Simulation summary

Crystal & System & Method & Remark & BE(Zr 3d5/2) relative to E_vac of the surface prior to adsorption (single-line experimental calibration) [eV] \\
\hline
hydroxylated monoclinic ZrO2(-111), with 4.5 bridging OH per nm² & surface Zr atom (bonded to 6 O; 1.8 Å below the adsorbate-free surface's top heavy atom) beside reacted Hf(NEt2)4 (turned into C16H41HfN4 (with H from the slab, on O)), coverage 0.56 per nm² & PBEsol ΔSCF on r2SCAN+rVV10 geometries & its lab check passed, but had no case like this; its calibration, in a metal, may not carry over; other products may be lower; less sure for a transition metal in a compound & 185.85 \\
amorphous SiO2 surface at a coverage of 4.1 OH per nm² & Zr atom (in C6H16N2Zr; bonded to 2 N, and to 2 O of the surface) of the adsorbed product of the step O-H* + O-Zr(NEtMe)3* → (O)2Zr(NEtMe)2* + HNEtMe (earlier: Zr(NEtMe)4 binds at O-H and loses NEtMe as HNEtMe), coverage 0.69 per nm² & r2SCAN ΔSCF on r2SCAN+rVV10 geometries & its lab check passed, but had no case like this; one small patch, and a learned potential made the glass; the surface is metastable, as it has a lower form; its calibration, in a metal, may not carry over; the product may have lower forms; less sure for a transition metal in a compound & 186.67 \\